Simulation summary

1. WNi2Si3 (space group Pmc21): r²SCAN density of states within about 0.4 eV of the Fermi level 0.234 states/eV per atom
2. V7Co6, film with its surfaces parallel to the (10-11) planes, thickness t ≈ 8 Å: GGA-PBEsol (remark: doubtful: the cells may be in different spin or electronic states, so their differences needn't come from the stated change) density of states within about 0.2 eV of the Fermi level 1.509 states/eV per atom
3. CuAgSiSe3 (space group P1): PET-OMat-S (machine-learned potential) energy of mixing from Cu2SiSe3 and Ag2SiSe3 in the Cm structure 2.582 meV/atom
4. SnSiTe3 (space group P-1): HSE calculated gap between filled and empty levels 0.136 eV